Simulation summary

According to r2SCAN on HSE06 geometries, the Zr–O complex (Zr$_\text{La}$–O$_\text{i}$) in hexagonal lanthanum oxide (charge 0, spin 1/2, about Cs symmetry, nucleus: La with 7 O at 2.28 to 2.78 Å, 5.51 Å from the atom with the most spin) (remark: this charge is never the stable one; the isotropic part lacks core polarization) has an isotropic HFCC for lanthanum-139 of 6.52 MHz and a b(¹³⁹La) (A∥ = a$_{iso}$ + 2b) of 0.81 MHz.

At the optB88-vdW//rev-vdW-DF2 level, Al(CH$_{3}$)$_{2}$Cl adsorbed on an Al/Ni-terminated NiAl(110) slab already carrying 3.0 Me-amd per nm² (1.64 nm² cell, Me-amd: N,N'-dimethylacetamidinate) (remark: the same calculation in rev-vdW-DF2 missed its lab check on clean surfaces) shows an adsorbate binding energy (negative = attractive) of -0.63 eV.

According to RPBE//rev-vdW-DF2, Si$_{2}$Cl$_{6}$* scission to SiCl$_{2}$SiCl$_{3}$* + Cl* over Ni-terminated δ-phase Ni$_{2}$Si (100) (lattice axes b < a < c) carrying 1.9 preadsorbed CH$_{2}$CHCH$_{2}$ per nm² (1.05 nm² cell) (remark: the saddle is mainly another motion than the bond's breaking; the reactant is unbound in this method, so this means little) has a transition-state energy relative to the adsorbed reactant of 0.50 eV.

According to r2SCAN on HSE06 geometries, the F–Hf complex (F$_\text{O}$–Hf$_\text{Al}$) in θ-alumina (charge -1, spin 1/2, on the O site with 3 Al at a mean 1.83 Å and the Al site with 6 O at a mean 1.93 Å, about C1 symmetry, nucleus: Al with 5 O at 1.85 to 2.03 Å, 2.86 Å from the atom with the most spin) has a ²⁷Al quadrupolar coupling constant of -4.42 MHz and a N↑ − N↓ in the atom's Voronoi cell of 0.159 electrons.